formula & symmetry & case & functional & remark & result \\
\hline
tetragonal Ga2In2Mg (100) & P4/mbm, #127 & 10.8 Å slab & r2SCAN & - & electronic DOS in a window of about ±0.2 eV centered on the Fermi energy 0.388 states/eV per atom \\
tetragonal CoNiPt4 (101) & P4/mmm, #123 & 10.5 Å slab & r2SCAN+rVV10 & - & electronic DOS in a window of about ±0.2 eV centered on the Fermi energy 0.756 states/eV per atom; spin polarization P close to the Fermi level -44.06 %; largest single-site spin moment (m_max) 2.289 μ_B \\
RhGaO4 & I41md & (100) surface, 9.5 Å film & OFR2 & - & electronic DOS in a window of about ±0.2 eV centered on the Fermi energy 0.856 states/eV per atom \\
Mn2Ta3W & - & thin (101)-oriented layer, thickness ≈ 12 Å, indexed as {310} in the underlying cubic cell, Cr substituted for the outermost Mn & r2SCAN & - & electronic DOS in a window of about ±0.2 eV centered on the Fermi energy 0.647 states/eV per atom; spin polarization P close to the Fermi level 12.13 %; largest single-site spin moment (m_max) 3.698 μ_B \\
rhombohedral Mo2Ru5 (11-20) & R-3m, #166 & 5.4 Å slab & LDA & - & electronic DOS in a window of about ±0.2 eV centered on the Fermi energy 1.230 states/eV per atom \\
LaP2Sc & - & thin (11-20)-oriented layer, around 12 Å in thickness, indices relative to the ordered structure's axes, outermost La exchanged for Lu & PBEsol & - & electronic DOS in a window of about ±0.2 eV centered on the Fermi energy 0.392 states/eV per atom \\
orthorhombic IrLa2Pd & Amm2, #38 & - & optB88-vdW & - & electronic DOS in a window of about ±0.2 eV centered on the Fermi energy 0.578 states/eV per atom; average band velocity magnitude at EF 5.090 10⁵ m/s \\
hexagonal AlInSc4 (11-20) & P-6m2, #187 & 7.4 Å slab & r2SCAN & - & electronic DOS in a window of about ±0.2 eV centered on the Fermi energy 1.193 states/eV per atom \\
cubic La3Sb (111) & Pm-3m, #221 & 8.5 Å slab & r2SCAN+SOC & - & electronic DOS in a window of about ±0.2 eV centered on the Fermi energy 1.385 states/eV per atom \\
EuIrSn2 & Cmcm & (001) surface, 11.2 Å film & HSE06 & - & electronic DOS in a window of about ±0.2 eV centered on the Fermi energy 0.425 states/eV per atom; spin polarization P close to the Fermi level 8.02 %; largest single-site spin moment (m_max) 6.943 μ_B \\
ScHfN2 & P4/mmm & - & optB86b-vdW & - & electronic DOS in a window of about ±0.2 eV centered on the Fermi energy 0.214 states/eV per atom; average band velocity magnitude at EF 9.037 10⁵ m/s \\
orthorhombic AsIrZr (100) & Imm2, #44 & 8.3 Å slab & vdW-DF-cx & - & electronic DOS in a window of about ±0.2 eV centered on the Fermi energy 0.489 states/eV per atom \\
tetragonal NbSiY (001) & I4/mmm, #139 & 15.5 Å slab & HSE06 & - & electronic DOS in a window of about ±0.2 eV centered on the Fermi energy 0.584 states/eV per atom \\
triclinic F6HgTl & P-1, #2 & 2D slab, layer count 2 & LDA & doubtful: the average over energy may be far from the value at the Fermi level itself, and can even change the other way & electronic DOS in a window of about ±0.2 eV centered on the Fermi energy 0.583 states/eV per atom \\
Ag2Au8Sc & - & thin (100)-oriented layer, around 14 Å in thickness, indices relative to the ordered structure's axes, outermost Ag exchanged for Zn & vdW-DF3-opt2 & - & electronic DOS in a window of about ±0.2 eV centered on the Fermi energy 0.301 states/eV per atom \\
monoclinic C6Ti5Zr (010) & C2/m, #12 & 9.3 Å slab & HISS & - & electronic DOS in a window of about ±0.2 eV centered on the Fermi energy 0.181 states/eV per atom \\
hexagonal AlMg2Pd (0001) & P6_3/mmc, #194 & 12.9 Å slab & BLYP & doubtful & electronic DOS in a window of about ±0.2 eV centered on the Fermi energy 0.353 states/eV per atom \\
tetragonal HfPt8 (100) & I4/mmm, #139 & 4.2 Å slab & r2SCAN & - & electronic DOS in a window of about ±0.2 eV centered on the Fermi energy 1.867 states/eV per atom \\
tetragonal Ca3CuN2O (110) & P4/mmm, #123 & 12.3 Å slab & r2SCAN & - & electronic DOS in a window of about ±0.2 eV centered on the Fermi energy 0.597 states/eV per atom \\
Al2Ru3W & - & thin (110)-oriented layer, approximately 8 Å thick, {110} in cubic notation & HSE06 & - & electronic DOS in a window of about ±0.2 eV centered on the Fermi energy 0.425 states/eV per atom \\
monoclinic AgAu4 (110) & C2/m, #12 & 6.9 Å slab & HSE06 & - & electronic DOS in a window of about ±0.2 eV centered on the Fermi energy 0.237 states/eV per atom \\
monoclinic CrV3W (001) & C2/m, #12 & 17.5 Å slab & PBEsol & - & electronic DOS in a window of about ±0.2 eV centered on the Fermi energy 1.001 states/eV per atom \\
orthorhombic In2Ni (100) & Fddd, #70 & 7.9 Å slab & r2SCAN & - & electronic DOS in a window of about ±0.2 eV centered on the Fermi energy 0.483 states/eV per atom \\
monoclinic Co2Sc3Si4 (010) & C2/m, #12 & 7.8 Å slab & PBEsol & - & electronic DOS in a window of about ±0.2 eV centered on the Fermi energy 0.899 states/eV per atom \\